Simulation summary

Compound, Symmetry, Theory, Result
CsFePdF6, P312, r2SCAN+U, average Bader charge of Cs 0.96 e; average Bader charge of Fe 2.13 e; average Bader charge of Pd 1.32 e; average Bader charge of F -0.73 e
rhombohedral Li2ScPuO6, R3, r2SCAN+U, average Bader charge of Li 0.91 e; average Bader charge of Sc 2.14 e; average Bader charge of Pu 2.79 e; average Bader charge of O -1.12 e
BaNiNpSe3, Cmcm, r2SCAN+rVV10, average Bader charge of Ba 1.42 e; average Bader charge of Ni 0.22 e; average Bader charge of Np 1.74 e; average Bader charge of Se -1.13 e
tetragonal Hf4MoAu3, P4/mmm, DFT-r2SCAN, average Bader charge of Hf 1.47 e; average Bader charge of Mo -1.14 e; average Bader charge of Au -1.58 e
orthorhombic ordered Cu2Se2.5S0.5, Pmmn, DFT-r2SCAN, average Bader charge of Cu 0.54 e; average Bader charge of Se -0.29 e; average Bader charge of S -0.71 e
tetragonal Zr3Ni, P4/mmm, DFT-r2SCAN, average Bader charge of Zr 0.52 e; average Bader charge of Ni -1.44 e
hexagonal Nb4SnC2Bi, P-6m2, DFT-r2SCAN, average Bader charge of Nb 1.29 e; average Bader charge of Sn -0.69 e; average Bader charge of C -1.89 e; average Bader charge of Bi -0.68 e
monoclinic TaNi3, -, DFT-r2SCAN, average Bader charge of Ta 1.35 e; average Bader charge of Ni -0.45 e
tetragonal Zr2FeZn, P4/mmm, DFT-r2SCAN, average Bader charge of Zr 1.21 e; average Bader charge of Fe -1.31 e; average Bader charge of Zn -1.11 e
orthorhombic Ba4ZnBi8, Pmm2, r2SCAN+rVV10, average Bader charge of Ba 1.22 e; average Bader charge of Zn 0.09 e; average Bader charge of Bi -0.62 e
tetragonal MgNi2O4, I41/amd, r2SCAN+U, average Bader charge of Mg 1.75 e; average Bader charge of Ni 1.47 e; average Bader charge of O -1.17 e
cubic Ca3Fe4Si4, I-43m, DFT-r2SCAN, average Bader charge of Ca 1.37 e; average Bader charge of Fe -0.10 e; average Bader charge of Si -0.93 e
rhombohedral YFeCo2, R-3m, DFT-r2SCAN, average Bader charge of Y 1.53 e; average Bader charge of Fe -0.21 e; average Bader charge of Co -0.66 e
monoclinic Bi2(SO4)3, P21/c, DFT-r2SCAN, average Bader charge of Bi 2.23 e; average Bader charge of S 4.09 e; average Bader charge of O -1.39 e
tetragonal Mg5Zr, P4/mmm, DFT-r2SCAN, average Bader charge of Mg 0.30 e; average Bader charge of Zr -1.51 e
Cs2YbBrCl3, I4mm, r2SCAN+rVV10, average Bader charge of Cs 0.86 e; average Bader charge of Yb 1.58 e; average Bader charge of Br -0.82 e; average Bader charge of Cl -0.83 e
tetragonal BaSm2PtO5, P4/mbm, DFT-r2SCAN, average Bader charge of Ba 1.55 e; average Bader charge of Sm 2.15 e; average Bader charge of Pt 0.70 e; average Bader charge of O -1.31 e
hexagonal La5Ir19P12, P-62m, DFT-r2SCAN, average Bader charge of La 1.58 e; average Bader charge of Ir -0.37 e; average Bader charge of P -0.07 e
tetragonal Rh4ZnGe2, P4/mmm, DFT-r2SCAN, average Bader charge of Rh -0.38 e; average Bader charge of Zn 0.56 e; average Bader charge of Ge 0.48 e
orthorhombic Sc5Rh6Sn, Cmmm, DFT-r2SCAN, average Bader charge of Sc 1.58 e; average Bader charge of Rh -1.37 e; average Bader charge of Sn 0.33 e
trigonal NiIrCl6, P-31c, r2SCAN+U+rVV10, average Bader charge of Ni 1.15 e; average Bader charge of Ir 1.21 e; average Bader charge of Cl -0.39 e
hexagonal BaPd3Ge2, P6/mmm, DFT-r2SCAN, average Bader charge of Ba 1.30 e; average Bader charge of Pd -0.50 e; average Bader charge of Ge 0.10 e
monoclinic GdO2, C2/m, DFT-r2SCAN, average Bader charge of Gd 2.16 e; average Bader charge of O -1.08 e
Ba2Pt4GaSn3, P-4m2, DFT-r2SCAN, average Bader charge of Ba 1.31 e; average Bader charge of Pt -1.17 e; average Bader charge of Ga 0.43 e; average Bader charge of Sn 0.55 e